Simulation summary

formula, system, method, remark, "binding energy (positive if bound) relative to interstitial H 6.8 Å into the 4H-SiC, Fermi level at the CBM of 4H-SiC [eV]"
Si vacancy with added H near the interface of nitrided SiO2 on 4H-SiC(11-20), 2.2 Å into the 4H-SiC from interface 1, HSE06, one site in one model; a nearby site is lower; a lower state of another sort isn't counted; not checked against measurements, 3.32